First-principles data

formula, space group, case, theory, remark, result, experimental value
ZrNbCSi, R3m, -, vdW-DF-cx, -, "near-Fermi-level density of states (DOS, window half-width ≈ 0.2 eV) 0.713 states/eV per atom; average Fermi velocity 3.177 10⁵ m/s", -
PdSn4, Ccce, -1.5% biaxial strain in the (100) plane, r²SCAN+rVV10, doubtful, "near-Fermi-level density of states (DOS, window half-width ≈ 0.2 eV) 0.328 states/eV per atom", -
manganese metal (Mn), Im-3m, -, PBEsol, not the ground state, "near-Fermi-level density of states (DOS, window half-width ≈ 0.2 eV) 2.017 states/eV per atom; average Fermi velocity 2.846 10⁵ m/s; spin polarization ratio near the Fermi energy 40.38 %; G_VRH 57.40 GPa; Hill Young's modulus E_H 160.6 GPa; elastic constant C11 278.4 GPa", "Mn (I-43m): shear modulus = 80 GPa; Mn (complex cubic, I-43m): Young's modulus = 201 GPa"
Cr3Ge, Pm-3m, -, PBE, -, "near-Fermi-level density of states (DOS, window half-width ≈ 0.2 eV) 1.395 states/eV per atom; average Fermi velocity 2.356 10⁵ m/s", -